DFT results

Task: estimate the r²SCAN result for Au at the bcc Mo Σ9 (114)[1-10] symmetric tilt GB (one Mo atom replaced by solute per 0.84 nm² of GB, 1.5 Å from the boundary plane) (remark: this method missed its lab check).
Answer: ΔE<sub>seg</sub> (bulk Mo substitutional reference, negative = exothermic segregation) -0.85 eV

Task: estimate the r²SCAN result for W at the coincidence interface of Mo(110) with Ti(0001) (one solute atom per 1.05 nm², matched at 15:14 surface cells, rotated by 0.4°, Ti strained by 1.4% and -0.6%) (remark: not checked against measurements; an idealized interface, with no sites tried inside the Ti; the partner has distorted; a lower, rearranged form isn't counted).
Answer: segregation energy at the most stable site, relative to a substitutional site in bulk Mo (negative = favorable segregation) -0.49 eV